First-principles data

free-standing (010) slab of monoclinic (P21/c) ZrO2 with 8 cation layers, bare
functional: r2SCAN+rVV10
remark: not checked against measurements
cation layer 1–2 spacing (surface layer = 1, avg. of both sides): 2.411 Å
cation layer 2–3 spacing (surface layer = 1, avg. of both sides): 2.660 Å
cation layer 3–4 spacing (surface layer = 1, avg. of both sides): 2.605 Å
cation layer 4–5 spacing (surface layer = 1, avg. of both sides): 2.628 Å

substrate-free HfO2 film with a thickness of 8 cation layers, cut parallel to the (001) plane of the polar Pca21 crystal, polar axis c, bare, faces named by its polarization as cut
functional: r2SCAN+rVV10
remark: not checked against measurements; the film left that phase as it relaxed, and what it became depends on the search
cation layer 1–2 spacing (numbering from the +P face): 2.631 Å
cation layer 2–3 spacing (numbering from the +P face): 2.616 Å
cation layer 3–4 spacing (numbering from the +P face): 2.603 Å
cation layer 4–5 spacing (numbering from the +P face): 2.598 Å
cation layer 5–6 spacing (numbering from the +P face): 2.603 Å
cation layer 6–7 spacing (numbering from the +P face): 2.616 Å

freestanding (101)-oriented tetragonal Hf0.5Zr0.5O2 (P42/nmc) thin film with a thickness of 5 cation layers, indexed on a 3.6 × 3.6 × 5.2 Å cell, Hf and Zr in alternate planes, with 5 H2O taken up on each face per 45 Å² cell
functional: r2SCAN+rVV10
remark: not checked against measurements; some molecules are loosely bound and turn easily; sensitive to the arrangement of H
distance between cation planes 1 and 2, counting from the side with the higher vacuum potential: 3.000 Å
distance between cation planes 2 and 3, counting from the side with the higher vacuum potential: 2.974 Å
distance between cation planes 3 and 4, counting from the side with the higher vacuum potential: 2.965 Å
distance between cation planes 4 and 5, counting from the side with the higher vacuum potential: 2.980 Å